hexagonal SiC (space group P6_3mc, hexagonal), substitutional As on the Si site at the (3,1) single Shockley stacking fault on the (0001) plane, polytype 4H, Zhdanov indices listed towards the silicon face, defect charge +1, with respect to its bulk h site on whichever side of the polar fault is lower in energy by HSE06 on r2SCAN geometries (VASP) (remark: not checked against measurements; uncertain by about 0.005 eV from the potential step across the fault) → segregation energy E_seg (negative if favorable) in locally cubic stacking, 0.9 Å from the fault center on the anion-face side 0.025 eV, E_seg (hexagonal stacking, 1.6 Å from the fault midplane toward the cation face) 0.076 eV, segregation energy E_seg (negative if favorable) in locally cubic stacking, 3.5 Å from the fault center on the anion-face side -0.003 eV
cubic Si (space group Fd-3m, cubic), Ge_Si at the ISF on the (111) plane, q = 0, with respect to the same defect in the bulk by PBEsol on rescaled r2SCAN geometries (VASP) (remark: not checked against measurements) → site energy ΔE in a hexagonal (ABA) stacking environment, 0.4 Å from the central plane of the planar defect -0.007 eV, site energy ΔE in a hexagonal (ABA) stacking environment, 2.8 Å from the central plane of the planar defect -0.011 eV